Calculated properties

Formula	System	Functional	Remark	Result
indium zinc oxide (amorphous, 1 In per 1 Zn)	In atom (neighbours O at 2.08, 2.12, 2.23 and 2.41 Å; nearest metal Zn at 2.94 Å; 1.69 Å from the defect) with the most spin in its sphere at an O vacancy (charge +1; the missing O was bonded to 1 In and 3 Zn; nearest metals In at 1.7 Å, Zn at 2.2 Å, Zn at 2.4 Å, Zn at 2.9 Å and Zn at 3.3 Å)	HSE06 on r2SCAN geometries	a learned potential made the glass; it may ionize in a larger cell; this form is never the stable one in HSE06	integrated s spin density within the atom's PAW sphere 0.138 electrons; p contribution to the atom's net spin in its projector augmented-wave (PAW) sphere 0.074 electrons; d spin density integrated over the atom's PAW sphere 0.004 electrons
In-Ga-Zn oxide (amorphous, 1:4:1 metal atomic ratio)	In atom (neighbours O at 2.05, 2.10, 2.13, 2.18 and 2.18 Å; nearest metal Zn at 3.05 Å; 4.47 Å from the defect) at an O vacancy (charge +1; the missing O was bonded to 1 In and 2 Ga; nearest metals In at 1.4 Å, Ga at 1.8 Å, Ga at 3.2 Å, Ga at 3.3 Å and Ga at 3.4 Å)	DFT-r2SCAN	a learned potential made the glass; this form is never the stable one in HSE06	integrated s spin density within the atom's PAW sphere 0.001 electrons; p contribution to the atom's net spin in its projector augmented-wave (PAW) sphere 0.002 electrons; d spin density integrated over the atom's PAW sphere 0.001 electrons
low-density a-InGaZnO4 (ρ = 5.24 g/cm³)	In atom (neighbours O at 2.05, 2.06, 2.12, 2.16 and 2.20 Å; nearest metal Zn at 3.10 Å; 5.12 Å from the defect) at an O vacancy (charge +1; the missing O was bonded to 1 Ga and 2 Zn; nearest metals Ga at 1.5 Å, Zn at 1.8 Å, Zn at 2.1 Å, Zn at 3.4 Å and Ga at 3.6 Å)	LAK on r2SCAN geometries	a learned potential made the glass; this form is never the stable one in HSE06	integrated s spin density within the atom's PAW sphere 0.003 electrons; p contribution to the atom's net spin in its projector augmented-wave (PAW) sphere 0.002 electrons; d spin density integrated over the atom's PAW sphere 0.001 electrons
amorphous In-Ga-Zn oxide (In:Ga:Zn = 1:3:6)	In atom (neighbours O at 2.08, 2.10, 2.19, 2.23, 2.25 and 2.30 Å; nearest metal Ga at 3.02 Å; 5.0 Å from the defect) at an O vacancy (charge +1; the missing O was bonded to 1 Ga and 2 Zn; nearest metals Zn at 1.7 Å, Ga at 1.7 Å, Zn at 2.3 Å, Zn at 2.6 Å and Ga at 3.3 Å)	DFT-r2SCAN	a learned potential made the glass; this form is never the stable one in HSE06	integrated s spin density within the atom's PAW sphere 0.001 electrons; p contribution to the atom's net spin in its projector augmented-wave (PAW) sphere 0.001 electrons; d spin density integrated over the atom's PAW sphere 0.000 electrons
In-Ga-Zn oxide (amorphous, 1:3:2 metal atomic ratio)	O atom (neighbours Ga at 1.96 Å (which has 5 O), In at 2.18 Å (6 O), Zn at 2.29 Å (5 O); H at 0.990 Å; 0.99 Å from the defect) at an O vacancy holding two H (charge +1; as one H on metal and a hydroxyl; the missing O was bonded to 2 Ga and 2 Zn; nearest metals Zn at 1.7 Å, Ga at 1.9 Å, Ga at 2.3 Å, Zn at 2.5 Å and Ga at 3.4 Å)	LAK on r2SCAN geometries	a learned potential made the glass; it may ionize in a larger cell; this form is never the stable one in HSE06	integrated s spin density within the atom's PAW sphere 0.007 electrons; p contribution to the atom's net spin in its projector augmented-wave (PAW) sphere 0.068 electrons
gallium zinc oxide (amorphous, 1 Ga per 2 Zn)	Zn atom (neighbours O at 1.96, 2.08 and 2.08 Å; nearest metal Zn at 2.75 Å; 1.72 Å from the defect) with the most spin in its sphere at an O vacancy (charge +1; the missing O was bonded to 1 Ga and 2 Zn; nearest metals Zn at 1.7 Å, Ga at 1.9 Å, Zn at 2.5 Å, Zn at 3.4 Å and Zn at 3.4 Å)	HSE06 on r2SCAN geometries	a learned potential made the glass; this form is never the stable one in HSE06	integrated s spin density within the atom's PAW sphere 0.078 electrons; p contribution to the atom's net spin in its projector augmented-wave (PAW) sphere 0.057 electrons; d spin density integrated over the atom's PAW sphere -0.003 electrons
amorphous Ga2O3	H atom (neighbours Ga at 1.75 Å (which has 4 O), Ga at 1.78 Å (4 O); nearest O at 2.38 and 2.69 Å) at an O vacancy holding one H (charge 0; as H on metal; the missing O was bonded to 3 Ga; nearest metals Ga at 1.9 Å, Ga at 2.0 Å, Ga at 3.0 Å, Ga at 3.0 Å and Ga at 3.0 Å)	HSE06 on r2SCAN geometries	a learned potential made the glass; this form is never the stable one in HSE06	integrated s spin density within the atom's PAW sphere 0.003 electrons
amorphous In-Ga-Zn oxide (In:Ga:Zn = 2:1:1)	O atom (neighbours Ga at 1.86 Å (which has 4 O), Ga at 1.93 Å (5 O), In at 2.20 Å (4 O); 3.37 Å from the defect) at an O vacancy (charge +1; the missing O was bonded to 2 In and 1 Ga; nearest metals In at 2.0 Å, In at 2.1 Å, Ga at 2.8 Å, Zn at 3.7 Å and Ga at 3.8 Å)	LAK on r2SCAN geometries	a learned potential made the glass; this form is never the stable one in HSE06	integrated s spin density within the atom's PAW sphere 0.005 electrons; p contribution to the atom's net spin in its projector augmented-wave (PAW) sphere 0.050 electrons
amorphous In-Ga-Zn oxide (In:Ga:Zn = 4:2:3)	H atom (neighbours Zn at 1.75 Å (which has 3 O), In at 1.96 Å (3 O); nearest O at 2.61 and 2.67 Å) at an O vacancy holding one H (charge 0; as H on metal; the missing O was bonded to 2 In and 1 Zn; nearest metals In at 1.8 Å, Zn at 2.0 Å, In at 2.2 Å, In at 3.5 Å and Ga at 3.5 Å)	LAK on r2SCAN geometries	a learned potential made the glass; it may ionize in a larger cell; this form is never the stable one in HSE06	integrated s spin density within the atom's PAW sphere 0.091 electrons
In-Ga-Zn oxide (amorphous, 1:1:4 metal atomic ratio)	Zn atom (neighbours O at 1.90, 1.95, 2.02 and 2.41 Å; nearest metal Zn at 2.74 Å; 3.15 Å from the defect) at an O vacancy holding one H (charge 0; as H on metal; the missing O was bonded to 4 Zn; nearest metals Zn at 1.5 Å, Zn at 2.3 Å, Zn at 2.9 Å, Zn at 3.1 Å and Zn at 3.2 Å)	HSE06 on r2SCAN geometries	a learned potential made the glass; it may ionize in a larger cell; this form is never the stable one in HSE06	integrated s spin density within the atom's PAW sphere 0.009 electrons; p contribution to the atom's net spin in its projector augmented-wave (PAW) sphere 0.007 electrons; d spin density integrated over the atom's PAW sphere 0.012 electrons
indium zinc oxide (amorphous, 1 In per 2 Zn)	In atom (neighbours O at 2.08, 2.14, 2.14, 2.18 and 2.24 Å; nearest metal Zn at 2.93 Å; 7.38 Å from the defect) at an O vacancy (charge +1; the missing O was bonded to 1 In and 3 Zn; nearest metals In at 2.2 Å, Zn at 2.4 Å, Zn at 2.5 Å, Zn at 2.6 Å and Zn at 3.3 Å)	DFT-r2SCAN	a learned potential made the glass; the structure isn't a minimum in HSE06; it may ionize in a larger cell; this form is never the stable one in HSE06	integrated s spin density within the atom's PAW sphere 0.001 electrons; p contribution to the atom's net spin in its projector augmented-wave (PAW) sphere 0.000 electrons; d spin density integrated over the atom's PAW sphere 0.000 electrons
amorphous In-Ga-Zn oxide (In:Ga:Zn = 5:1:6)	O atom (neighbours Ga at 1.89 Å (which has 3 O), Zn at 1.99 Å (4 O), Zn at 2.02 Å (4 O), Zn at 2.11 Å (4 O); 3.04 Å from the defect) at an O vacancy (charge +1; the missing O was bonded to 1 In, 1 Ga and 1 Zn; nearest metals Ga at 1.8 Å, Zn at 2.1 Å, In at 2.4 Å, Zn at 3.3 Å and Zn at 3.8 Å)	HSE06 on r2SCAN geometries	a learned potential made the glass; it may ionize in a larger cell; this form is never the stable one in HSE06	integrated s spin density within the atom's PAW sphere 0.008 electrons; p contribution to the atom's net spin in its projector augmented-wave (PAW) sphere 0.055 electrons
In-Ga-Zn oxide (amorphous, 2:2:1 metal atomic ratio)	In atom (neighbours O at 2.10, 2.14, 2.15, 2.20, 2.20 and 2.62 Å; nearest metal Zn at 3.20 Å; 4.19 Å from the defect) at interstitial H (charge 0; as H on metal; nearest metals In at 2.3 Å, Ga at 2.3 Å, In at 2.4 Å, Ga at 2.4 Å and Ga at 2.9 Å)	DFT-r2SCAN	a learned potential made the glass; this form is never the stable one in HSE06	integrated s spin density within the atom's PAW sphere 0.003 electrons; p contribution to the atom's net spin in its projector augmented-wave (PAW) sphere 0.004 electrons; d spin density integrated over the atom's PAW sphere 0.002 electrons
amorphous In-Ga oxide (In:Ga = 1:5)	O atom (neighbours Ga at 1.89 Å (which has 5 O), Ga at 2.04 Å (6 O), Ga at 2.08 Å (5 O), In at 2.09 Å (5 O); 2.72 Å from the defect) at an O vacancy (charge +1; the missing O was bonded to 2 In and 2 Ga; nearest metals Ga at 2.1 Å, In at 2.2 Å, In at 2.2 Å, Ga at 2.6 Å and Ga at 3.1 Å)	HSE06 on r2SCAN geometries	a learned potential made the glass; this form is never the stable one in HSE06	integrated s spin density within the atom's PAW sphere 0.007 electrons; p contribution to the atom's net spin in its projector augmented-wave (PAW) sphere 0.051 electrons
indium gallium oxide (amorphous, 1 In per 2 Ga)	In atom (neighbours O at 2.07, 2.11, 2.13 and 2.24 Å; nearest metal Ga at 2.81 Å; 2.77 Å from the defect) with the most spin in its sphere at an O vacancy holding one H (charge 0; as H on metal; the missing O was bonded to 3 In and 1 Ga; nearest metals Ga at 1.8 Å, In at 2.2 Å, In at 2.4 Å, In at 2.8 Å and Ga at 3.0 Å)	LAK on r2SCAN geometries	a learned potential made the glass; this form is never the stable one in HSE06	integrated s spin density within the atom's PAW sphere 0.085 electrons; p contribution to the atom's net spin in its projector augmented-wave (PAW) sphere 0.065 electrons; d spin density integrated over the atom's PAW sphere 0.012 electrons
gallium zinc oxide (amorphous, 2 Ga per 1 Zn)	O atom (neighbours Ga at 1.84 Å (which has 4 O), Zn at 1.96 Å (4 O), Zn at 2.05 Å (4 O); 5.2 Å from the defect) at an O vacancy (charge +1; the missing O was bonded to 3 Ga; nearest metals Ga at 1.5 Å, Ga at 2.2 Å, Ga at 2.6 Å, Zn at 3.3 Å and Ga at 3.3 Å)	DFT-r2SCAN	a learned potential made the glass; this form is never the stable one in HSE06	integrated s spin density within the atom's PAW sphere 0.008 electrons; p contribution to the atom's net spin in its projector augmented-wave (PAW) sphere 0.057 electrons